Computed values

formula  symmetry  case  method  E<sub>f</sub> [eV/atom]  observed
Ni<sub>4</sub>O<sub>3</sub>  No. 123  -  r2SCAN  -0.94  -
Cs2SnS3  Cmcm  -  r2SCAN  -1.11  -
Mn<sub>2</sub>LaAsN  No. 63  -  r2SCAN  -1.02  -
Ga<sub>3</sub>Zn<sub>5</sub>MgSb<sub>3</sub>N<sub>12</sub>  No. 7  -  r2SCAN+rVV10  -0.29  -
Ta<sub>5</sub>S<sub>2</sub>  No. 139  -  optB88-vdW  -0.54  -
Ru2TiGe  P63/mmc  -  HSE06  -0.39  -
BiAgS<sub>2</sub>  No. 62  -  r2SCAN+rVV10  -0.29  BiAgS2 (phase not stated): formation enthalpy -118.6 kJ/mol (298 K, EMF)
Al<sub>2</sub>CuO<sub>4</sub>H  No. 166  -  r2SCAN+U  -2.46  -
Ca<sub>4</sub>SiTe<sub>2</sub>  No. 9  -  r2SCAN  -1.28  -
V4Si4As3Te  P4mm  -  r2SCAN  -0.38  -
W<sub>3</sub>Ta<sub>3</sub>Cs<sub>2</sub>Te<sub>4</sub>S<sub>8</sub>  No. 25  -  r2SCAN  -0.96  -
Pb<sub>2</sub>Se<sub>3</sub>  No. 166  -  r2SCAN+rVV10  -0.35  -
Zn3BeS4  I-42m  -  r2SCAN+rVV10  -1.03  -
AuPtLa  No. 51  -  r2SCAN  -1.02  -
In<sub>7</sub>Nb<sub>12</sub>Ta<sub>12</sub>C<sub>12</sub>  No. 187  -  r2SCAN  -0.58  -
ScBi<sub>31</sub>As<sub>16</sub>S<sub>32</sub>  No. 6  spin-unpolarized  r2SCAN+rVV10  -0.33  -
MgNa<sub>2</sub>Si  No. 194  -  r2SCAN  -0.09  -
Ga2Si5O13  C2/c  -  r2SCAN+rVV10  -2.69  -
MoAlO<sub>5</sub>  No. 15  -  r2SCAN+U  -2.13  -
MnN  No. 139  -  r2SCAN  -0.49  -
Sc<sub>2</sub>SiSe  No. 63  -  r2SCAN  -1.37  -
WBaSe<sub>4</sub>  No. 62  -  HSE06  -0.93  -
Ni2P  Fm-3m  -  r2SCAN  -0.52  Ni2P (P-62m): formation enthalpy -44.17 kcal/mol (298 K)
CuLaTe<sub>2</sub>  No. 166  -  r2SCAN+rVV10  -0.91  -